According to HISS, interstitial Ni in monoclinic HfO2 [P21/c] (net spin 1 μB at charge -1 and 0 μB at charge -2) (remark: one charge is never the lowest (negative U); a lower electronic state was found; one vibration describes it poorly; such barriers missed their lab check, and real ones can be far lower) has a classical capture barrier from the configuration-coordinate curves (electron capture at charge -1) of 0.29 eV and a Marcus capture barrier (electron capture at charge -1) of 0.16 eV.